DFT results

FeCoPtNi [Pmmm], (001)-plane biaxial strain: -1%
functional: DFT (PBEsol)
density of states within about 0.2 eV of the Fermi energy: 0.742 states/eV per atom
spin polarisation of the electronic states near the Fermi level: -34.19 %
maximum spin magnetic moment on a single atom: 2.831 Bohr magnetons
strain energy Es: 2.717 meV/atom
mean biaxial stress (tension positive): -3.604 GPa